Formula, Space group, Case, Theory, Remark, Result
monoclinic Li₂P₃, #12, under 4.5 GPa pressure, PBE+D3(BJ), -, longest Li bond length in the first coordination shell 2.461 Å; relative volume variation -8.242 %
monoclinic LiO₂Y, #14, -2.4% isotropic strain within the (001) plane, DFT (PBE), -, longest Li bond length in the first coordination shell 1.950 Å; perpendicular strain ε⊥ along the (001) normal 2.238 %
LiC, Immm, -2.25% biaxial strain in the (100) plane, DFT (PBE), -, longest Li bond length in the first coordination shell 2.526 Å; perpendicular strain ε⊥ along the (100) normal 0.757 %
monoclinic H₂KLiTe₂, #6, -0.8% strain applied along the [001] axis, DFT (PBE), -, longest Li bond length in the first coordination shell 2.468 Å; mean strain normal to the load axis 0.164 %
AgLiS, Cmcm, -1% biaxial strain in the (010) plane, DFT-LDA, -, longest Li bond length in the first coordination shell 2.403 Å; perpendicular strain ε⊥ along the (010) normal 0.709 %
monoclinic LiO₃Ta, #15, -3% isotropic strain within the (100) plane, DFT (PBE), -, longest Li bond length in the first coordination shell 2.142 Å; perpendicular strain ε⊥ along the (100) normal 2.079 %
monoclinic Li2ZrO3, C2/c, -0.5% biaxial strain in the (001) plane, DFT (PBE), -, longest Li bond length in the first coordination shell 2.420 Å; perpendicular strain ε⊥ along the (001) normal 0.206 %
NaLiC2, C2/c, -1.5% biaxial strain in the (001) plane, DFT (PBE), -, longest Li bond length in the first coordination shell 2.410 Å; perpendicular strain ε⊥ along the (001) normal 1.445 %
LiBiTi2O6, Pmm2, +1.2% uniaxial strain along [100], DFT (PBE), -, longest Li bond length in the first coordination shell 2.030 Å; mean strain normal to the load axis -0.605 %
monoclinic AgCs₄LiO₈V₂, #8, -1.5% strain applied along the [100] axis, DFT (PBEsol), -, longest Li bond length in the first coordination shell 2.059 Å; mean strain normal to the load axis 0.503 %
Li2Ag2Sn2Sb3As, Fmm2, -2.4% biaxial strain in the (100) plane, DFT (PBE), -, longest Li bond length in the first coordination shell 3.383 Å; perpendicular strain ε⊥ along the (100) normal 2.348 %
orthorhombic LiNa₃S₄Zn₂, #44, -, r2SCAN meta-GGA, -, longest Li bond length in the first coordination shell 2.337 Å
Li4TeO5, P-1, -, DFT (PBEsol), -, longest Li bond length in the first coordination shell 2.406 Å
orthorhombic Ge₃LiSr₂, #58, -3% strain applied along the [010] axis, DFT (PBEsol), -, longest Li bond length in the first coordination shell 2.882 Å; mean strain normal to the load axis 0.567 %
Li2AgCl3, Immm, +0.8% biaxial strain in the (100) plane, DFT (PBEsol), -, longest Li bond length in the first coordination shell 2.644 Å; perpendicular strain ε⊥ along the (100) normal -0.782 %
triclinic CuLi₂O₈W₂, #2, -1.5% strain applied along the [100] axis, DFT (PBE), -, longest Li bond length in the first coordination shell 2.209 Å; mean strain normal to the load axis 0.228 %
LiAg3Cl4, C2/m, -1.5% biaxial strain in the (001) plane, DFT (PBE), -, longest Li bond length in the first coordination shell 2.721 Å; perpendicular strain ε⊥ along the (001) normal 2.043 %
LiMn2O3, C2/c, +3% biaxial strain in the (100) plane, DFT (PBEsol), not the ground state, longest Li bond length in the first coordination shell 2.207 Å; perpendicular strain ε⊥ along the (100) normal -2.519 %
orthorhombic AlGaLi₂O₄, #20, -, DFT (PBE), -, longest Li bond length in the first coordination shell 2.063 Å
orthorhombic FeLi₂O₃, #36, +2% isotropic strain within the (100) plane, DFT (PBEsol), -, longest Li bond length in the first coordination shell 2.045 Å; perpendicular strain ε⊥ along the (100) normal -1.237 %
orthorhombic LiSb₂, #63, -0.75% isotropic strain within the (100) plane, DFT (PBEsol), -, longest Li bond length in the first coordination shell 3.185 Å
monoclinic AgH₂LiO₂, #6, under 16 GPa pressure, DFT (PBEsol), -, longest Li bond length in the first coordination shell 1.902 Å; relative volume variation -22.28 %
beta-AsLiO₅V, -, +1.5% strain applied along the [100] axis, DFT (PBE), -, longest Li bond length in the first coordination shell 2.244 Å; mean strain normal to the load axis -0.359 %
zabuyelite (CLi₂O₃), #15, -0.75% isotropic strain within the (100) plane, DFT (PBE), -, longest Li bond length in the first coordination shell 2.031 Å; perpendicular strain ε⊥ along the (100) normal 0.510 %